First-principles data

[HSE06 ΔSCF on r²SCAN+rVV10 geometries] bare (-111) surface of monoclinic ZrO2, surface Zr atom (bonded to 6 O and H, and to Si of the adsorbate; 1.3 Å below the adsorbate-free surface's top heavy atom) beside reacted Si2H6 (split into SiH3 (on O) and SiH3 (on Zr)), 0.75 nm⁻² coverage (remark: its lab check passed, but had no case like this; its calibration, in a metal, may not carry over; other products may be lower; less sure, as electrons probably drifted into a level that the hole pulls down; less sure for a transition metal in a compound): Zr 3d5/2 core-level binding energy (CLBE, from the surface's pre-adsorption vacuum level, aligned to one measured peak) = 186.76 eV